Calculations on SrPbSSe (R3m) (on the lattice of SrCaSSe) with DFT (PBEsol) yield a Hill-averaged shear modulus G<sub>H</sub> of 32.79 GPa, a Young's modulus (Voigt–Reuss–Hill average) of 85.12 GPa, a C11 of 110.7 GPa, a C12 of 38.60 GPa and a C13 of 59.28 GPa.